Calculated properties

cyclo[CH2CH2CH2CHCH] adsorbed on Hf/N-terminated HfN(100) was studied in rev-vdW-DF2, where its shortest bond from adsorbate C to surface Hf equals 2.31 Å and its longest C-C bond length within the adsorbate equals 1.60 Å.